r2SCAN+rVV10 gives a-Si-Al-La-O-N (cation ratio Si:Al:La = 51:34:15, N/(N+O) = 0.39) (remark: a learned potential made the glass; this method failed its lab check; its conductivities tend to be low) an Allen-Feldman thermal conductivity at 100 K of 0.400 W/m-K, an Allen-Feldman thermal conductivity at 150 K of 0.606 W/m-K, an Allen-Feldman thermal conductivity at 200 K of 0.761 W/m-K, an Allen-Feldman thermal conductivity at 250 K of 0.875 W/m-K, an Allen-Feldman thermal conductivity at 400 K of 1.07 W/m-K and an Allen-Feldman thermal conductivity at 500 K of 1.14 W/m-K.
r2SCAN+rVV10 gives a-Al-O-N (N/(N+O) = 0.43) (remark: a learned potential made the glass; this method failed its lab check; its conductivities tend to be low) an Allen-Feldman thermal conductivity at 100 K of 0.583 W/m-K, an Allen-Feldman thermal conductivity at 150 K of 0.956 W/m-K, an Allen-Feldman thermal conductivity at 200 K of 1.24 W/m-K, an Allen-Feldman thermal conductivity at 250 K of 1.45 W/m-K, an Allen-Feldman thermal conductivity at 400 K of 1.80 W/m-K and an Allen-Feldman thermal conductivity at 500 K of 1.91 W/m-K.
r2SCAN+rVV10 predicts that a-Si0.175C0.825:H (37 at.% H, mass density 1.723 g cm⁻³) (remark: a learned potential made the glass; this method failed its lab check; its conductivities tend to be low) has an Allen-Feldman thermal conductivity at 600 K of 0.872 W/m-K.
r2SCAN+rVV10 predicts that amorphous As34In9Se57 (remark: a learned potential made the glass; this method failed its lab check; its conductivities tend to be low) has an Allen-Feldman thermal conductivity at 600 K of 0.158 W/m-K.
r2SCAN+rVV10 predicts that a-Ga-Sn-In-O (cation ratio Ga:Sn:In = 38:33:29) (remark: a learned potential made the glass; this method failed its lab check; its conductivities tend to be low) has an Allen-Feldman thermal conductivity at 100 K of 0.432 W/m-K, an Allen-Feldman thermal conductivity at 150 K of 0.576 W/m-K, an Allen-Feldman thermal conductivity at 200 K of 0.676 W/m-K, an Allen-Feldman thermal conductivity at 250 K of 0.746 W/m-K, an Allen-Feldman thermal conductivity at 400 K of 0.857 W/m-K and an Allen-Feldman thermal conductivity at 500 K of 0.891 W/m-K.
r2SCAN+rVV10 predicts that a-SiLaBOx (Si:La:B = 54:40:6) (remark: a learned potential made the glass; this method failed its lab check; its conductivities tend to be low) has an Allen-Feldman thermal conductivity at 100 K of 0.361 W/m-K, an Allen-Feldman thermal conductivity at 150 K of 0.471 W/m-K, an Allen-Feldman thermal conductivity at 200 K of 0.545 W/m-K, an Allen-Feldman thermal conductivity at 250 K of 0.598 W/m-K, an Allen-Feldman thermal conductivity at 400 K of 0.690 W/m-K and an Allen-Feldman thermal conductivity at 500 K of 0.723 W/m-K.
r2SCAN+rVV10 predicts that amorphous Si75La11Ba8K6 oxide (remark: a learned potential made the glass; this method failed its lab check; its conductivities tend to be low) has an Allen-Feldman thermal conductivity at 600 K of 0.823 W/m-K.
r2SCAN+rVV10 gives amorphous Ta37La36Hf27 oxide (remark: a learned potential made the glass; this method failed its lab check; its conductivities tend to be low) an Allen-Feldman thermal conductivity at 100 K of 0.377 W/m-K, an Allen-Feldman thermal conductivity at 150 K of 0.504 W/m-K, an Allen-Feldman thermal conductivity at 200 K of 0.597 W/m-K, an Allen-Feldman thermal conductivity at 250 K of 0.664 W/m-K, an Allen-Feldman thermal conductivity at 400 K of 0.770 W/m-K and an Allen-Feldman thermal conductivity at 500 K of 0.803 W/m-K.